DFT results

When Ta3CN2 (Amm2) is calculated with HSE06 (remark: doubtful: it includes the strain energy of another functional's geometry), the heat of formation is -1.00 eV/atom.
When In2Si2S3O3 (P1) (+1% uniaxial strain along [001]) is calculated with PBEsol, the min. optical phonon freq. at Γ (imag. as negative) is 58.77 cm⁻¹.